First-principles data

Hf3As2 (Pnma) was studied in r2SCAN, where its bulk modulus equals 143 GPa.
ThNdCN (P4/nmm) was studied in r2SCAN, where its density equals 9.18 g/cm³, its energy above competing phases equals 42 meV/atom and its states at Fermi level equals 0.19 per eV per atom.
Sc15Ga5Sn4 (Cmcm) was studied in r2SCAN, where its density equals 4.69 g/cm³, its energy above competing phases equals 4 meV/atom, its cohesive energy equals 4.32 eV/atom and its states at Fermi level equals 0.61 per eV per atom.
Within GW (G0W0@r2SCAN), Ac$_{2}$TeS$_{2}$ (P-3m1) (start: r²SCAN) is found to have a computed band gap of 3.6 eV.
Within r2SCAN+rVV10, IrPt$_{2}$RbSe$_{6}$ (P-31m) is found to have a shear modulus of 17 GPa and a Young's modulus of 43 GPa.
Within r2SCAN+rVV10, Ba2PaSb3 (C2/m) is found to have a shear modulus of 23 GPa and a Young's modulus of 59 GPa.
thulium formate (Tm(HCO$_{2}$)$_{3}$) (R3m) was studied in G0W0@r2SCAN (remark: 4f levels left out), where its computed band gap by G0W0 equals 7.48 eV.
Within PBEsol, a (131) slab of IrBaAs$_{2}$ (Cmcm) is found to have a surface energy of 0.8 J/m².
Within PBEsol, LiTi2B6 (C2/m) is found to have a density of 3.67 g/cm³, an energy above competing phases of 83 meV/atom and a states at Fermi level of 0.15 per eV per atom.
Within r2SCAN+rVV10, a (001) slab of GaRh$_{4}$GeAs$_{2}$ (Pm) is found to have a surface energy of 1.9 J/m².
A (10-11) slab of beryllium nitride (Be$_{3}$N$_{2}$) (P6$_{3}$/mmc) was studied in r2SCAN, where its surface energy equals 1.9 J/m².
Co$_{2}$Re$_{2}$YCa$_{2}$Si$_{4}$ (I-4m2) was studied in r2SCAN, where its energy above competing phases equals 126 meV/atom and its states at Fermi level equals 0.58 per eV per atom.
Ti3O3N2 (Cmcm) was studied in r2SCAN (remark: no self-trapped carrier was found), where its electron self-trapping energy equals 0.00 eV and its self-trapping energy of an electron on a metal or metalloid equals 0.00 eV.
Within rev-vdW-DF2, SbTe$_{2}$ (P-3m1) is found to have a volume of 32 Å³ per atom.
Within r2SCAN+U, Cr$_{3}$B$_{7}$O$_{13}$Br (F-43c) is found to have a net moment of 0.0 μB per atom.
Within r2SCAN, a (112) slab of Au$_{2}$Ti (I4/mmm) is found to have a surface energy of 1.6 J/m².
Within HSE06, GaKTe$_{2}$ (I4/mcm) is found to have a computed band gap of 1.4 eV.
Within a learned potential, on slabs that it relaxed and DFT didn't, SnNaSi$_{3}$P$_{4}$ (C2/m) is found to have a mean surface energy of the equilibrium shape, from slabs that a learned potential relaxed and DFT didn't of 0.36 J/m², a share of the equilibrium shape on its main form of face, from slabs that a learned potential relaxed and DFT didn't of 41 %, a flatness of the equilibrium shape, from slabs that a learned potential relaxed and DFT didn't of 1.27, an elongation of the equilibrium shape, from slabs that a learned potential relaxed and DFT didn't of 2.66 and a sphericity of the equilibrium shape, from slabs that a learned potential relaxed and DFT didn't of 0.77.
GaBa$_{3}$O (Pm-3m) was studied in r2SCAN, where its volume equals 32 Å³ per atom.
thorium ditelluride (ThTe$_{2}$) (P-62m) was studied in HSE06, where its computed band gap equals 0.0 eV.
H in an interstitial position in Hf$_{2}$N$_{2}$S (P-3m1) was studied in the study of a defect (r2SCAN+rVV10, against HSE06's band edges), where its defect's formation energy in mid-gap, under the growth that favours it equals 1.43 eV.
IrSc$_{3}$ (Pnma) was studied in r2SCAN, where its net moment equals 0.0 μB per atom.
Within r2SCAN, ordered In₀.₅Al₀.₅Br₂ (Pnna) is found to have a volume of 35 Å³ per atom.
A (10-1) slab of Sn$_{6}$Cu$_{3}$Ir$_{8}$Zr$_{7}$Sc$_{3}$Li$_{4}$Sb$_{4}$ (P2) was studied in r2SCAN, where its surface energy equals 1.6 J/m².